trigonal Co9 Fe2 Pd1 (P3m1), -2% [0001] uniaxial strain | PBEsol | average volume per atom 10.8 A^3/atom
tetragonal Se4 Ta5 (I4/m) | r2SCAN+D3(BJ) | D(E) averaged from about 0.2 eV below to about 0.2 eV above EF 0.466 states/eV per atom
trigonal Cd1 O6 Se1 Ti1 (P-31c) | r²SCAN | formation enthalpy -1.72 eV atom⁻¹
monoclinic As3 Ga5 N1 P1 (Cm), P = 2 GPa | HSE06 | calculated direct band gap 0.784 eV
monoclinic C8H4N2 (P2_1/c), P = 1.5 GPa | r2SCAN+D3(BJ) | calculated direct band gap 3.186 eV
monoclinic Cd1 S1 Se1 Sn1 (P2/m), -2.4% (001) biaxial strain | PBEsol | energy relative to the unstrained structure 7.295 meV/atom | mean in-plane stress (negative in compression) -2.146 GPa
trigonal Hf1 Sn1 Ta1 Te6 (P3m1), +1% [11-20] uniaxial strain | LDA | calculated band-gap energy 0.00 eV
WC (Fm-3m) | PET-MAD-S 1.6 (machine-learned potential) | K0 337 GPa [experiment: WC (WC-type (Bh), P-6m2): bulk modulus = 384 GPa (given as compressive modulus)]
orthorhombic ordered PtGe0.5Sn0.5 (Pmma) | HSE06 | calculated band-gap energy 0.00 eV
monoclinic Au1 Cu1 Pd4 Sn4 (Pm) | HSE06 | formation enthalpy -0.48 eV atom⁻¹
monoclinic Hg2 Mg1 S6 Zn3 (Pm) | r²SCAN | hole conductivity effective mass (directional harmonic mean) 0.437 m_e
ZrRuSi (Pnma), -1.2% uniaxial strain along [001] | HSE06 | calculated band-gap energy 0.00 eV [experiment: unstrained ZrRuSi (Fe2P type, P-62m): band gap = 0 eV (a metal, no gap)]
monoclinic Cd2 S3 Sn4 Te3 (P2/m) | vdW-DF2 | average volume per atom 31.8 A^3/atom
cubic In1 N1 Zr3 (Pm-3m) | PBEsol | average volume per atom 17.9 A^3/atom
orthorhombic Ag1 F5 Mg2 (Cmcm) | r²SCAN (remark: doubtful) | hole conductivity effective mass (directional harmonic mean) 4.116 m_e
trigonal Br6 Ir1 Zn1 (P3) | r²SCAN (remark: doubtful: the cells may differ in a second way, such as a distortion that only some of them made, so their differences needn't come from the stated change) | E − E(R-3 ordering) -14.26 meV/atom
W3Ti2Si2C7 (R3m), at 1.5 GPa | r²SCAN (remark: doubtful: the average over energy may be far from the value at the Fermi level itself, and can even change the other way) | D(E) averaged from about 0.4 eV below to about 0.4 eV above EF 0.374 states/eV per atom
monoclinic Ac1 La1 Se1 Te3 Tl2 (C2/m), 42% unlike-species pairs, Cm ordering | PET-OMat-S (machine-learned potential) | polycrystalline shear modulus in the Voigt-Reuss-Hill approximation 14.58 GPa | isotropic Young's modulus in the Voigt–Reuss–Hill (VRH) scheme 36.67 GPa | ω_max(Γ) of the simulation cell 131.6 cm⁻¹ | E − E(Pm ordering) -1.185 meV/atom | Voigt-Reuss-Hill Poisson ratio ν_VRH 0.258 | isotropic aggregate VP 2.591 km s⁻¹
monoclinic As2 Ba2 Ca1 Cd2 Mg1 P2 (Cm) | r²SCAN | formation enthalpy -1.00 eV atom⁻¹
tetragonal Cr2 Ru3 Sn1 (P4/mmm) | PBEsol (remark: without LO-TO splitting) | ω_max(Γ) 299 cm⁻¹
4H(b)-TaSe2, -0.8% [11-20] uniaxial strain | rev-vdW-DF2 | D(E) averaged from about 0.4 eV below to about 0.4 eV above EF 0.550 states/eV per atom | energy relative to the unstrained structure 0.517 meV/atom | uniaxial normal stress (compression negative) -1.062 GPa
orthorhombic B2 Ni2 Y1 (Fddd) | HSE06 | calculated band-gap energy 0.00 eV
orthorhombic Hf2 In3 Sc1 (Cmmm) | PET-MAD-S 1.6 (machine-learned potential) | K0 77 GPa
monoclinic In1 S1 Sc3 Te5 (Cm) | r²SCAN | electron effective mass m* 0.42 m_e